{"compound": "α-GaN", "system": "substitutional lithium on the gallium site complexed with an interstitial lithium atom, charge 0, spin 1/2, about Cs symmetry, nucleus: Ga with 4 N at 1.91 to 1.97 Å and 1 Li at 2.62 Å, 1.97 Å from the atom with the most spin, mean of 2 alike", "method": "PBEsol on HSE06 geometries", "quadrupole coupling eQVzz/h of ⁶⁹Ga [MHz]": 14.2, "net spin on the atom (in its Voronoi cell) [electrons]": 0.000}
{"compound": "β-Ga2O3", "space_group": "C2/m", "system": "Zr on Ga's site next to interstitial O, charge 0, spin 1/2, on the Ga site with 6 O at a mean 2.00 Å, about C1 symmetry, nucleus: Ga with 6 O at 1.86 to 2.18 Å, 3.35 Å from the atom with the most spin", "method": "PBEsol on HSE06 geometries", "remark": "this charge is never the stable one", "quadrupole coupling eQVzz/h of ⁶⁹Ga [MHz]": -24.1, "net spin on the atom (in its Voronoi cell) [electrons]": -0.001}